According to optB86b-vdW, Hf_Ca in AlAu2Ca (space group P63/mmc) (1 out of 8) has a N(E) within ~0.4 eV of E_F of 0.408 states/eV per atom.
At the rev-vdW-DF2 level, Ba4As (space group Pm-3m) shows a N(E) within ~0.4 eV of E_F of 1.145 states/eV per atom, a polycrystalline shear modulus in the Voigt-Reuss-Hill approximation of 7.67 GPa, an E_Hill of 20.00 GPa, an elastic modulus C11 of 38.61 GPa, an elastic modulus C12 of 6.23 GPa and an elastic modulus C44 of 4.41 GPa.
At the HSE06 level, Ru_Ni (next to 3 Ge, 3 Ni, 1 Pt and 3 Si) in Ni5Pt3Ge3Si5 (space group Cm) (1 out of 10) shows a N(E) within ~0.4 eV of E_F of 0.217 states/eV per atom.
At the TM level, rock salt indium arsenide (remark: doubtful) shows a N(E) within ~0.4 eV of E_F of 0.550 states/eV per atom.